DFT results

Within the study of a defect in HSE06 (with r2SCAN's lattice and size correction), a F atom occupying an O lattice site (FO) in tetragonal MoO$_{6}$Sc$_{2}$ in P4$_{2}$/mnm, #136 is found to have an ionisation energy of the defect's deepest level with respect to the nearer band edge (HSE06) of 0.47 eV and a dopant donor level below the CBM (HSE06) of 0.47 eV.

Cu2InBSe4 in I-4, #82 was studied in r2SCAN+rVV10, where its shear modulus equals 32 GPa and its Young modulus equals 85 GPa.

a (112)-oriented tetragonal PbTe$_{2}$ surface in I4/mcm, #140 was studied in r2SCAN+rVV10, where its work function equals 4.33 eV.

An interstitial Cl atom (Cl$_{\mathrm{i}}$) in trigonal GeO$_{4}$Si in P3$_{1}$21, #152 was studied in r2SCAN, against HSE06's band edges, where its depth of the donor charge transition level from the CBM equals 3.73 eV, its depth of the defect's deepest level from the nearer band edge equals 2.84 eV and its energy of the defect's acceptor level (E$_{VBM}$ = 0) equals 2.84 eV.

a (20$\bar{2}$1)-oriented CaAl2Si2-type As$_{2}$BaCd$_{2}$ surface was studied in r2SCAN+rVV10, where its specific surface energy equals 0.67 J/m^2.

Within r2SCAN+rVV10, rhombohedral MgN$_{2}$Zr in R$\bar{3}$m, #166 is found to have a ρ of 5.23 g/cm^3, an energy relative to the most stable decomposition products of 11 meV per atom and a cohesive energy (E$_{coh}$) of 6.01 eV per atom.

tetragonal MnPt$_{6}$W in P4/mmm, #123 (compare: mixture) was studied in LDA against the same mixture relaxed again, where its energy above the competing phase assemblage in the local-density approximation equals 50 meV per atom.

hexagonal GeS$_{16}$W$_{7}$ in P$\bar{6}$m2, #187 was studied in HSE06+D3, where its calculated bandgap energy equals 0.00 eV.

NdZnSbO in P4/nmm was studied in HSE06+D3, where its cell volume per atom equals 19.7 A^3/atom.

hexagonal Bi in P6/mmm, #191 was studied in r2SCAN, where its net magnetization equals 0.00 μB per atom.

Within r2SCAN, HfTi4N4 in C2/m is found to have a ρ of 7.11 g/cm^3, an energy relative to the most stable decomposition products of 52 meV per atom, a cohesive energy (E$_{coh}$) of 6.68 eV per atom and a total DOS at the Fermi energy of 0.57 per eV per atom.

The (10-12) surface of Zr4GaC3 in P63/mmc was studied in r2SCAN, where its work function equals 3.31 eV.

BiAl(BO3)2 in R-3 was studied in HSE06, where its calculated bandgap energy equals 5.60 eV.

Within r2SCAN, the (111) surface of Au3HfTe4 in P-43m is found to have a specific surface energy of 0.39 J/m^2.

orthorhombic ZnGeN2 in Pna21 was studied in derived from HSE06, and from the study of doping limits (r2SCAN, against HSE06's band edges), where its Fermi energy range ΔE$_{F}$ between the two doping limits equals 1.99 eV.

Within r2SCAN, rhombohedral O$_{12}$Y$_{6}$Zr in R$\bar{3}$, #148 is found to have a ρ of 5.17 g/cm^3 and a cohesive energy (E$_{coh}$) of 6.98 eV per atom.